According to r2SCAN+rVV10, AlTl2LiF6 in Fm-3m, cubic has a crystal density of 7.01 g/cc, an energy relative to the most stable decomposition products of 19 meV/atom and a cohesive energy Ec of 4.54 eV/atom.
According to r2SCAN+rVV10, Pb3Cu2Si2S8 in C2 has a crystal density of 5.19 g/cc, an energy relative to the most stable decomposition products of 41 meV/atom and a cohesive energy Ec of 4.07 eV/atom.
According to r2SCAN+rVV10, LiKO in Cmce, orthorhombic has a crystal density of 2.21 g/cc, an energy relative to the most stable decomposition products of 209 meV/atom and a cohesive energy Ec of 3.20 eV/atom.
At the r²SCAN level, Fe2ThSi2 in I4/mmm, tetragonal (no spin) shows a crystal density of 8.54 g/cc, a cohesive energy Ec of 5.43 eV/atom and a D(EF) of 0.65 per eV per atom.
As measured, AlRh (Pm-3m) has a density of 8.1 g/cm³ (X-ray). At the r²SCAN level, CsCl-type AlRh (no spin) shows a crystal density of 8.18 g/cc, a cohesive energy Ec of 5.68 eV/atom and a D(EF) of 0.214 per eV per atom.
When Ca2Sb (I4mm) is measured, the density is 3.65 g/cm³ (single crystal). At the PBE level, Ca2Sb in I4/mmm, tetragonal shows a crystal density of 3.51 g/cc, an energy relative to the most stable decomposition products of -6 meV/atom, a cohesive energy Ec of 3.06 eV/atom and a D(EF) of 0.20 per eV per atom.
At the r²SCAN level, NpGeS in Pmmn, orthorhombic shows a crystal density of 8.75 g/cc, an energy relative to the most stable decomposition products of 30 meV/atom, a cohesive energy Ec of 5.08 eV/atom and a D(EF) of 0.57 per eV per atom.
At the LDA level, Ta2N3 in P-4m2, tetragonal shows a crystal density of 13.54 g/cc and a D(EF) of 0.20 per eV per atom.
According to r2SCAN+rVV10, InOI in Pmmn, orthorhombic has a crystal density of 5.91 g/cc, an energy relative to the most stable decomposition products of 35 meV/atom and a cohesive energy Ec of 3.61 eV/atom.
According to r²SCAN, Al4HoPr in P6/mmm, hexagonal has a crystal density of 5.24 g/cc and a D(EF) of 0.44 per eV per atom.
At the r2SCAN+rVV10 level, SrRbCl3 in Pnma, orthorhombic shows a crystal density of 2.84 g/cc, an energy relative to the most stable decomposition products of 33 meV/atom and a cohesive energy Ec of 4.00 eV/atom.
At the r²SCAN level, AlYSi in Cmcm, orthorhombic shows a crystal density of 4.07 g/cc, an energy relative to the most stable decomposition products of -12 meV/atom, a cohesive energy Ec of 4.80 eV/atom and a D(EF) of 0.28 per eV per atom.
According to r²SCAN, NbI2 in F-43m has a crystal density of 6.37 g/cc, an energy relative to the most stable decomposition products of 142 meV/atom and a cohesive energy Ec of 3.46 eV/atom.
According to r²SCAN, BaAgGe in P63/mmc has a crystal density of 6.09 g/cc, an energy relative to the most stable decomposition products of 60 meV/atom, a cohesive energy Ec of 3.38 eV/atom and a D(EF) of 0.88 per eV per atom.
According to r2SCAN+rVV10, HgI3Cl in P1, triclinic has a crystal density of 5.68 g/cc and a cohesive energy Ec of 1.61 eV/atom.
At the r2SCAN+rVV10 level, InYS2 in R-3m, rhombohedral shows a crystal density of 4.39 g/cc, an energy relative to the most stable decomposition products of 65 meV/atom and a cohesive energy Ec of 4.91 eV/atom.
According to r²SCAN, trirutile-type Li2GeF6 has a crystal density of 3.66 g/cc and a cohesive energy Ec of 4.34 eV/atom.
According to r²SCAN, TiHf2SeS5 in R-3m, rhombohedral has a crystal density of 5.14 g/cc, an energy relative to the most stable decomposition products of 13 meV/atom, a cohesive energy Ec of 5.51 eV/atom and a D(EF) of 0.02 per eV per atom.
At the r2SCAN+rVV10 level, Pb4BaCl10 in R-3m, rhombohedral shows a crystal density of 5.06 g/cc, an energy relative to the most stable decomposition products of 34 meV/atom and a cohesive energy Ec of 3.59 eV/atom.
In experiments on BiNaO3 (R-3), the density is 6.5 g/cm³ (given as relative density). According to r2SCAN+U, BiNaO3 in R3c, rhombohedral has a crystal density of 7.06 g/cc.
At the PBE level, InLa2Ge2 in P4/mbm, tetragonal shows a crystal density of 6.69 g/cc, an energy relative to the most stable decomposition products of -34 meV/atom, a cohesive energy Ec of 4.42 eV/atom and a D(EF) of 0.52 per eV per atom.
At the r²SCAN level, Ru2ZrEr in Fm-3m, cubic shows a crystal density of 10.66 g/cc, an energy relative to the most stable decomposition products of 24 meV/atom and a D(EF) of 0.40 per eV per atom.
According to r2SCAN+rVV10, BiPdLa in Pmmn, orthorhombic has a crystal density of 9.20 g/cc, an energy relative to the most stable decomposition products of 65 meV/atom, a cohesive energy Ec of 4.77 eV/atom and a D(EF) of 0.13 per eV per atom.
According to r2SCAN+rVV10, Tl2LiBO3 in R3, rhombohedral has a crystal density of 6.61 g/cc and a cohesive energy Ec of 4.79 eV/atom.